[DFT-PBEsol] Sr2BiI (11-20) (space group No. 166), 4.9-Å-thick slab: EA = 2.69 eV
[DFT (LDA)] TlSe-type thallium monosulfide (100), 3.8-Å-thick slab: EA = 4.55 eV
[r2SCAN+rVV10] ordered In1.5Al0.5O3 (11-20) (space group No. 187), 3.4-Å-thick slab: EA = 4.69 eV
[DFT-HSE06] ordered CdS0.2Se0.6Te0.2 (11-20) (space group No. 160), 8.6-Å-thick slab: EA = 3.97 eV
[DFT-HSE06] Hf2ZrSe6, 2D sheet: EA = 4.78 eV
[HISS] BaCdOS (space group P63mc), (11-20) surface, 6.3 Å film: EA = 2.06 eV
[vdW-DF3-opt2] LaYCu2O4 (11-20) (space group No. 164), 5.5-Å-thick slab: EA = 2.26 eV
[r2SCAN+rVV10] strontium hexafluorogermanate (11-20) (space group No. 166), 10.7-Å-thick slab: EA = 3.13 eV
[DFT-HSE06] NbCoP (010) (space group No. 62), 7.1-Å-thick slab: EA = 4.32 eV
[DFT-PBEsol] ordered Sn0.2Ge0.8S0.4Te0.6 (11-20) (space group No. 160), 8.1-Å-thick slab: EA = 4.09 eV
[DFT-PBEsol] AgIn2PSe2 (100) (space group No. 119), 8.4-Å-thick slab: EA = 4.59 eV
[r2SCAN+D3(BJ)] ZrS2Br2 (space group C2/m), sheet, 3 layers: EA = 4.59 eV